Calculated properties

TaNb$_{3}$Ru$_{4}$ (space group Cmmm); r²SCAN (remark: doubtful: it includes the strain energy of another functional's geometry); E$_{f}$: -0.3 eV atom⁻¹
Fe$_{6}$Ni$_{2}$AsP$_{3}$ (space group Pm); MACE-MPA-0 (machine-learned potential); E$_{f}$: -0.4 eV atom⁻¹
Zn$_{4}$ZrSnSiGeN$_{8}$ (space group P1); PW91 (remark: doubtful: it includes the strain energy of another functional's geometry); E$_{f}$: -0.4 eV atom⁻¹
AlNbN$_{2}$Br$_{2}$ (space group Pm), atomically thin sheet, 1L; rSCAN (remark: doubtful: it includes the strain energy of another functional's geometry); E$_{f}$: -1.0 eV atom⁻¹
phenacite-type Ge$_{3}$N$_{4}$; PBE+D3 (remark: doubtful: it includes the strain energy of another functional's geometry); E$_{f}$: -0.1 eV atom⁻¹ [expt.: Ge3N4 (phase not stated): formation enthalpy -68.2 kJ/mol, or -0.101 eV/atom (298 K)]
LaB2O4Br (space group P-1); GGA-PBE (remark: doubtful: it includes the strain energy of another functional's geometry); E$_{f}$: -2.7 eV atom⁻¹
Cu6Te2SSe3 (space group P3m1); PBE+D3(BJ); E$_{f}$: 0.0 eV atom⁻¹
CsPbBr$_{2}$Cl (space group P4/mmm); PET-OMAD-S (machine-learned potential); E$_{f}$: -1.4 eV atom⁻¹
Ta3Mo2C5 (space group Immm); GGA-PBE; E$_{f}$: -0.4 eV atom⁻¹
BaNCSCl (space group P2$_{1}$/m); PET-OMat-S (machine-learned potential); E$_{f}$: -1.2 eV atom⁻¹
SiC (space group Pm); PW91 (remark: doubtful: it includes the strain energy of another functional's geometry); E$_{f}$: 0.4 eV atom⁻¹ [expt.: SiC (β, cubic, F-43m): formation enthalpy -65.3 kJ/mol (298 K)]
AlFe2Co3 (space group P-3m1); GGA-PBEsol; E$_{f}$: -0.2 eV atom⁻¹
AuAg$_{9}$In$_{2}$ (space group Cmmm); GGA-PBE (remark: doubtful: it includes the strain energy of another functional's geometry); E$_{f}$: 0.0 eV atom⁻¹
AgCuNiSn (space group Pmn21); MACE-MPA-0 (machine-learned potential); E$_{f}$: 0.0 eV atom⁻¹
brookite (TiO$_{2}$); optB88-vdW (remark: doubtful: it includes the strain energy of another functional's geometry); E$_{f}$: -3.4 eV atom⁻¹ [expt.: formation enthalpy -941.8 kJ/mol (brookite, 298 K)]
MgCd$_{2}$ZnS$_{4}$ (space group Amm2); MACE-MPA-0 (machine-learned potential); E$_{f}$: -0.8 eV atom⁻¹
In$_{2}$PAs (space group Pmn2$_{1}$); PET-OMat-S (machine-learned potential); E$_{f}$: -0.2 eV atom⁻¹
ZrTiSe$_{2}$Te$_{2}$ (space group Pm); PBE+D3(BJ); E$_{f}$: -1.0 eV atom⁻¹
Sb$_{3}$GaS$_{4}$Te$_{2}$ (space group Cm); r2SCAN+D4; E$_{f}$: -0.3 eV atom⁻¹
TiNiCuZn (space group P4mm); PET-OMat-S (machine-learned potential); E$_{f}$: -0.2 eV atom⁻¹
CsRbSnBr$_{6}$ (space group F$\bar{4}$3m); SevenNet-0 (machine-learned potential); E$_{f}$: -1.4 eV atom⁻¹
Sc$_{2}$InAlGaN$_{5}$ (space group C2/m); SevenNet-l3i5 (machine-learned potential); E$_{f}$: -0.9 eV atom⁻¹
CoNi$_{3}$Ag$_{4}$Cu$_{8}$ (space group P3m1); r²SCAN; E$_{f}$: 0.2 eV atom⁻¹
ZrTiSe$_{4}$ (space group P2/m); PET-OMAD-S (machine-learned potential) (remark: doubtful: it includes the strain energy of another functional's geometry); E$_{f}$: -1.2 eV atom⁻¹
ZrSiC2 (space group P63mc); PET-MAD-S 1.6 (machine-learned potential); E$_{f}$: 0.0 eV atom⁻¹
Na2ZrSe3 (space group P-1); GGA-PBEsol; E$_{f}$: -1.2 eV atom⁻¹
ZrTiSi$_{2}$ (space group P2$_{1}$/m); GGA-PBE; E$_{f}$: -0.8 eV atom⁻¹
Au$_{3}$AsS$_{3}$ (space group R3c); GGA-PBEsol; E$_{f}$: -0.1 eV atom⁻¹
Ta$_{5}$NbC$_{6}$ (space group Pmmm); GGA-PBEsol; E$_{f}$: -0.7 eV atom⁻¹
TaNbN2 (space group Pc); SevenNet-0 (machine-learned potential); E$_{f}$: -1.0 eV atom⁻¹
CoCuAl$_{2}$ (space group Pmn2$_{1}$); PW91 (remark: doubtful: it includes the strain energy of another functional's geometry); E$_{f}$: -0.3 eV atom⁻¹
AlB2-type MoB$_{2}$; r2SCAN+SOC (remark: doubtful: it includes the strain energy of another functional's geometry); E$_{f}$: -0.3 eV atom⁻¹ [expt.: formation enthalpy -96.3 kJ/mol (hexagonal, 298 K)]